compound & space group & theory & formation energy per atom [eV/atom] \\
\hline
In2BiP & I-42d & HSE06 & -0.2 \\
NaZn(SO4)F & C2/c & r²SCAN+rVV10 & -2.0 \\
NdCd12 & I4/mmm & r2SCAN & -0.2 \\
Mn3Fe3Si2B & P-62m & r2SCAN & -0.3 \\
MgTa4VO12 & P1 & r²SCAN+U & -3.1 \\
pyrochlore Mn2Sc2O7 & - & r2SCAN & -2.9 \\
LaPt3Si & P4mm & r2SCAN & -1.2 \\
Sr3Pd2 & I4/mmm & r²SCAN+rVV10 & -0.4 \\
Zr3In2N & P4132 & r2SCAN & -0.9 \\
BaInSb & Pnma & r²SCAN+rVV10 & -0.9 \\
AcPt2In4 & Pnma & PBEsol & -0.7 \\
SmFe2Co2B & Cmm2 & r2SCAN & -0.2 \\